Computed values

## hexagonal La₄MnOS₆ (P6₃mc, No. 186)
r2SCAN results
average Bader charge of La: 1.97 e
average Bader charge of Mn: 1.20 e
average Bader charge of O: -1.36 e
average Bader charge of S: -1.28 e

## tetragonal MgPtAu₂ intermetallic (P4/mmm, No. 123)
r2SCAN results
average Bader charge of Mg: 1.65 e
average Bader charge of Pt: -0.68 e
average Bader charge of Au: -0.49 e

## trigonal FrKNaSb (francium potassium sodium antimonide) (P3̄m1, No. 164)
r²SCAN+rVV10 results
average Bader charge of Fr: 0.60 e
average Bader charge of K: 0.71 e
average Bader charge of Na: 0.76 e
average Bader charge of Sb: -2.06 e

## orthorhombic MoCrNiRh intermetallic (Pmmm, No. 47)
r2SCAN results
average Bader charge of Mo: 0.51 e
average Bader charge of Cr: 0.70 e
average Bader charge of Ni: -0.38 e
average Bader charge of Rh: -0.84 e

## CaSiB (P-6m2)
r2SCAN results
average Bader charge of Ca: 1.30 e
average Bader charge of Si: 0.81 e
average Bader charge of B: -2.11 e

## tetragonal VCo₂Ni intermetallic (P4/mmm, No. 123)
r2SCAN results
average Bader charge of V: 1.12 e
average Bader charge of Co: -0.31 e
average Bader charge of Ni: -0.49 e

## hexagonal La₃CuGeS₇ (P6₃, No. 173)
r2SCAN results
average Bader charge of La: 1.94 e
average Bader charge of Cu: 0.40 e
average Bader charge of Ge: 1.44 e
average Bader charge of S: -1.10 e

## BaGa2Al2 (P4/nmm)
r2SCAN results
average Bader charge of Ba: 1.17 e
average Bader charge of Ga: -1.34 e
average Bader charge of Al: 0.75 e

## monoclinic BaPu₂Cl₈ (barium plutonium chloride) (Cm, No. 8)
r²SCAN+U results
average Bader charge of Ba: 1.67 e
average Bader charge of Pu: 2.10 e
average Bader charge of Cl: -0.73 e

## LaAu3Al2 (Cmmm)
r2SCAN results
average Bader charge of La: 1.64 e
average Bader charge of Au: -1.38 e
average Bader charge of Al: 1.25 e

## LaYO3 (P21/m)
r2SCAN results
average Bader charge of La: 2.14 e
average Bader charge of Y: 2.14 e
average Bader charge of O: -1.43 e

## SmPt3B (P4mm)
r2SCAN results
average Bader charge of Sm: 1.78 e
average Bader charge of Pt: -0.71 e
average Bader charge of B: 0.35 e

## Cd2Sn2Sb3As (C2)
r²SCAN+rVV10 results
average Bader charge of Cd: 0.39 e
average Bader charge of Sn: 0.50 e
average Bader charge of Sb: -0.37 e
average Bader charge of As: -0.67 e

## tetragonal MgIr₂Al₂ intermetallic (P4/mbm, No. 127)
r2SCAN results
average Bader charge of Mg: 1.57 e
average Bader charge of Ir: -2.88 e
average Bader charge of Al: 2.09 e

## tetragonal KNaCmTaO₅ (P4/nmm, No. 129)
r2SCAN results
average Bader charge of K: 0.85 e
average Bader charge of Na: 0.87 e
mean net Bader charge per curium atom: 2.16 e
average Bader charge of Ta: 2.83 e
average Bader charge of O: -1.34 e

## TaCr3Ga2C2 (P3m1)
r2SCAN results
average Bader charge of Ta: 1.23 e
average Bader charge of Cr: 1.05 e
average Bader charge of Ga: -0.50 e
average Bader charge of C: -1.68 e